crystal	space group	system	functional	remark	result
amorphous oxide with a metal composition of In:Ga:Zn = 2:1:2	-	In atom (bonded to 6 O; to 7 O without the defect; 3.72 Å from the defect) at interstitial H (charge +1; as a hydroxyl; nearest metals Zn at 2.5 Å, Zn at 2.6 Å, In at 2.8 Å, In at 2.8 Å and In at 3.2 Å)	LAK on r2SCAN geometries	such values missed their lab check, which had only other elements; a learned potential made the glass; includes a lasting rearrangement of the glass; the sign means little, as η is near 1	¹¹⁵In nuclear quadrupole coupling constant (C_Q) 223 MHz
protonolysis reaction Rh(CH₂CHCH₂)(CO)₂(g) + CH₃SH(g) → Rh(CH₃S)(CO)₂(g) + CH₃CHCH₂(g)	-	-	PW6B95-D3(BJ)//ωB97X-D3(BJ)	the same calculation in ωB97M-V missed its lab check on activation energies	enthalpic barrier at 298 K from infinitely separated reactants along the singlet reaction path 37.1 kJ/mol
GaP	F4̄3m	P-site O at the 30° Ga-core Shockley partial, Burgers vector 1/6⟨112⟩, line along ⟨110⟩, glide plane (111), core structure: glide set, with its core atoms paired along the line, one defect per 15.4 Å of line	HSE06 on r2SCAN geometries	not checked against measurements; includes the potential of a charged line, which depends on the cell	Fermi level above the bulk VBM at which the defect at the core changes between charge states +1 and -1 1.47 eV
added nickel atom in borosilicate glass with B:Si = 4:15	-	charge 0 e, most stable site in each amorphous cell, cell-averaged	r2SCAN+rVV10 on r2SCAN geometries	not checked against measurements; the glass is a bond-switching model	E_sol (ref. bulk Ni) 3.21 eV; solution energy with a gas-phase Ni atom as reference -1.63 eV